Simulation summary

We ran PBEsol on Se4YZr2 (space group P2/m, monoclinic) and found that its formation energy is -1.52 eV per atom.
When Al3As5BIn (space group R3m, rhombohedral) is calculated with B3LYP, the calculated band gap is 0.71 eV.
We ran r²SCAN on CSi8Sn (space group R3m, rhombohedral) and found that its lattice constant a is 3.783 Å, its lattice constant c is 47.03 Å, its density is 3.038 g/cm³ and its mean distance to the nearest neighbour is 2.252 Å.
We ran r2SCAN+D3(BJ) on Bi2Se (space group P-3m1, trigonal) (sheared by +1.5% between the [11-20] and [1-100] axes) (remark: doubtful: the k-mesh, or the interpolation on it, may be too coarse) and found that its mean distance to the nearest neighbour is 2.966 Å, its shortest distance from Se to its first shell of neighbours is 2.891 Å and its longest distance from Se to its first shell of neighbours is 3.095 Å.
When CoPd7 (space group I4/mmm, tetragonal) is calculated with PBEsol+DMFT (remark: not the ground state), the largest lasting moment of a d shell in the paramagnet is 1.945 μB and the largest instantaneous moment of a d shell is 2.023 μB.
When indium fluoride (space group R-3c, rhombohedral) ((0001) in-plane biaxial strain of -3%) is calculated with LDA, the calculated smallest direct gap is 3.826 eV. In experiments on unstrained InF3 (R-3c), the band gap is 8.2 eV.
When Er3GaO (space group Pm-3m, cubic) is calculated with PBEsol, the formation energy is -1.58 eV per atom.
We ran HSE06 on AsCuTe3 (space group Cmc21, orthorhombic) and found that its formation energy is -0.02 eV per atom.
When C50H48N6S2 (space group P-1, triclinic) is calculated with mBEEF (remark: doubtful), the hole mass (harmonic mean over directions) is 2.510 m_e.
When Mg7NiO8 (space group P4/mmm, tetragonal) is calculated with HSE06, the largest spin moment on one atom is 1.730 μB.
We ran PBEsol on PbSiOSe2 (space group P212121) and found that its volume is 24.4 Å³ per atom.
When double perovskite La2NaO6Ta ((001) in-plane biaxial strain of -1.5%) is calculated with HSE06+BSE (remark: doubtful), the binding energy of the lowest direct exciton is 0.974 eV, the energy of the lowest bright exciton is 5.047 eV and the refractive index at 589 nm with excitons is 2.130.
We ran r2SCAN+D3(BJ) on Ga3B5N5P3 (space group P3m1) (on the lattice of Al3B5N5P3) and found that its mean distance to the nearest neighbour is 1.858 Å and its mean distance from the Ga site to its first shell of neighbours is 2.363 Å.
When CaFeGe2Ir (space group I-4m2, tetragonal) (+1.5% (100) biaxial strain, out-of-plane dimension fixed) is calculated with r²SCAN, the mean distance to the nearest neighbour is 2.609 Å, the shortest distance from Fe to its first shell of neighbours is 2.467 Å and the longest distance from Fe to its first shell of neighbours is 2.481 Å.
When rock-salt titanium carbide (space group Fm-3m, cubic) (uniaxially strained by -0.5% along [110]) is calculated with HSE06, the calculated band gap is 0.00 eV.
We ran HSE06 on Nb5NiPtTi (space group Pmm2, orthorhombic) ((100) in-plane biaxial strain of -0.75%) and found that its calculated band gap is 0.00 eV.